{"compound": "Cs2UO4", "space_group": "I4/mmm", "system": "Nb on the U site, on 1 of 5 sublattice sites", "method": "HSE06 hybrid DFT", "remark": "doubtful: the run may have ended in a false, metastable or unconverged electronic or spin state", "theoretical widest band gap in the vicinity of the Fermi level [eV]": 3.469, "theoretical electronic gap between occupied and empty levels [eV]": 0.000, "largest on-site spin moment [μ_B]": 0.191}